Computed values

Calculations on the beryllium palladium oxide Be31PdO32 (P1, No. 1) with r2SCAN meta-GGA yield a theoretical density of 3.18 g/cc, an energy above the convex hull of competing phases of 82 meV/atom and an atomisation energy per atom of 6.15 eV per atom.
With DFT-LDA, we obtain for DyCr4Al8 intermetallic (I4/mmm, No. 139) a theoretical density of 5.14 g/cc, an energy above the convex hull of competing phases of 30 meV/atom and a DOS at EF of 0.93 per eV per atom.
With r2SCAN meta-GGA, we obtain for Rb3GdBr6 (C2) a theoretical density of 3.23 g/cc, an energy above the convex hull of competing phases of 36 meV/atom and an atomisation energy per atom of 3.48 eV per atom.
With r²SCAN+rVV10, we obtain for AgHg2 intermetallic (I4/mmm, No. 139) a theoretical density of 13.61 g/cc, an atomisation energy per atom of 1.50 eV per atom and a DOS at EF of 0.28 per eV per atom.